DFT results

1. SrCaCuSb (space group I4̄m2, tetragonal): optB88-vdW average volume per atom 27.8 A^3/atom
2. ScPdCu (space group Cmcm, orthorhombic): GGA-PBEsol formation enthalpy -0.58 eV atom⁻¹